DFT results

r2SCAN run on Ni₃Ho₂Si₅ [Ibam], (010) face, NSP calculation finished: work function = 4.3 eV
r2SCAN run on Si₁₁As₄ [C2/m], (001) face finished: work function = 5.2 eV